With LAK ΔSCF on r2SCAN geometries, we obtain for a Zn atom (neighbours O at 1.99, 2.06, 2.09 and 2.44 Å; H at 1.71 Å; nearest metal Zn at 2.85 Å; 1.71 Å from the defect) at interstitial H (charge -1; as H on metal; nearest metals Zn at 1.7 Å, In at 1.9 Å, In at 2.8 Å, Zn at 3.0 Å and Zn at 3.2 Å) in amorphous In-Ga-Zn oxide (In:Ga:Zn = 3:1:2) (remark: not checked against measurements; a learned potential made the glass; usually not the lowest form at this charge; includes a lasting rearrangement of the glass; without the cell's charged background, about 0.2 eV higher per unit of positive charge) a XPS chemical shift ΔEb of the Zn 2p level relative to its mean in the defect-free film of 0.54 eV.

Calculations on the gas-phase reaction WCp2H2 + H2O → WCp2H(OH) + H2 with CCSD(T)//PBE0-D3(BJ) (remark: not checked against measurements) yield a reaction enthalpy at 298 K of 30.2 kJ mol⁻¹.

Calculations on wurtzite Ga0.75Sc0.25N with Y on 12.5% of the cation sites (stress-free, one quasi-random Ga30Sc12Y6N48 cell, uniform polarization reversal through the layered hexagonal structure) with HSE06 on r2SCAN+rVV10 geometries yield a calculated electronic band gap (at the transition state) of 2.5 eV.

With RPBE//r2SCAN+rVV10, we obtain for the etch step (*O)SiF3 + FNO(g) → *ONO + SiF4(g) (FNO breaking the last Si-O back bond; once the site has reacted with 2 HF) on α-cristobalite SiO₂(101) surface with a coverage of 4.9 F/nm² (1.63 nm² cell) (remark: not checked against measurements) an E_ads of the reactant (negative if bound) of -0.04 eV, a ΔE (separated reactants → separated products) of -0.30 eV, a ΔE_rxn (separated reactants → separated products, best site found) of -0.32 eV, a reaction energy ΔEr (free reactants to adsorbed products, desorption excluded) of 0.04 eV and an E_des of the gaseous product of -0.34 eV.